When Li_Hg in CdHg2Te3 (space group F222) (1 out of 10) is calculated with PBEsol, the lattice constant a is 3.156 Å, the lattice constant b is 8.161 Å, the lattice constant c is 24.63 Å, the mean distance from the doped site to its 6 nearest neighbours is 3.031 Å and the change in volume per atom is -0.769 %.